Formula & Space group & Method & ΔEf [eV/atom] \\
\hline
rhombohedral Sn2CaSrO6 & R-3 & HSE06 & -2.3 \\
AlGe & Pbca & r²SCAN & 0.1 \\